DFT results

We ran r2SCAN+rVV10 on VZr2Te4 (C2/m, #12) and found that its field gradient Vzz (Zr) is -4.62 ×10²¹ V/m², its field gradient's asymmetry (Zr) is 0.19, its quadrupole coupling size (Zr) is 19.7 MHz, its highest NQR line (Zr) is 5.86 MHz, its field gradient Vzz (V) is -0.91 ×10²¹ V/m² and its field gradient's asymmetry (V) is 0.84.

When InMgY6 (P4/mmm, #123) is calculated with r²SCAN, the mean Bader basin volume (Y) is 26.8 Å³, the mean Bader basin volume (Mg) is 33.5 Å³ and the mean Bader basin volume (In) is 45.1 Å³.

We ran r²SCAN on In3Ag2RhMg3 (P-62m, #189) and found that its states at the Fermi level is 0.28 per eV per atom.

When AuRhNi14 (Amm2, #38) is calculated with r²SCAN, the mean Bader basin volume (Ni) is 10.8 Å³, the mean Bader basin volume (Rh) is 14.1 Å³ and the mean Bader basin volume (Au) is 15.9 Å³.

When CuLa2Si3 (Imm2, #44) is calculated with r²SCAN, the electrons per atom (filled shells, La 5d) is 2.3, the band centre from the Fermi level (filled shells, La 5d) is -2.37 eV, the electrons per atom (filled shells, La 4f) is 0.2, the band centre from the Fermi level (filled shells, La 4f) is -1.87 eV, the electrons per atom (filled shells, Cu 3d) is 9.7 and the band centre from the Fermi level (filled shells, Cu 3d) is -3.44 eV.

When Pt2PdCaB (P4/mmm, #123) is calculated with r²SCAN (remark: elastically unstable), the density is 11.6 g/cm³.

We ran r2SCAN+rVV10 on AlBa3O (Pm-3m, #221) and found that its interband ε2 (0.5 eV) is 27, its interband ε2 (0.75 eV) is 10, its interband ε2 (1 eV) is 9.2, its interband ε2 (1.25 eV) is 9.3, its interband ε2 (1.5 eV) is 11 and its interband ε2 (2 eV) is 9.1.

We ran r²SCAN on Tl2I3O9 (P-1, #2) and found that its shear modulus is 15.6 GPa, its Young's modulus is 39.8 GPa, its Poisson ratio is 0.28, its density is 6.29 g/cm³, its hydrostatic bulk modulus is 29.6 GPa and its universal anisotropy index is 0.42.

We ran r²SCAN on InPb2LiO6 (R3, #146) and found that its field gradient Vzz (Li) is 0.056 ×10²¹ V/m², its field gradient's asymmetry (Li) is 0.00, its quadrupole coupling size (Li) is 0.054 MHz, its highest NQR line (Li) is 0.027 MHz, its field gradient Vzz (In) is 4.78 ×10²¹ V/m² and its field gradient's asymmetry (In) is 0.00.

When Ir6NiFe (P4/mmm, #123) is calculated with r²SCAN, the mean Bader basin volume (Fe) is 8.9 Å³, the mean Bader basin volume (Ni) is 9.4 Å³ and the mean Bader basin volume (Ir) is 15.1 Å³.

When Rb2Sn2(NH3) (P21/c) is calculated with r2SCAN+rVV10 shifted to the HSE06 gap, the refractive index at 589 nm (along b) is 3.96, the refractive index at 589 nm (at 31° from c) is 4.04 and the refractive index at 589 nm (at 49° from a) is 4.55.

We ran r2SCAN+rVV10 on SiCl3F (Pnma) and found that its mean electron mass is 0.61 m_e.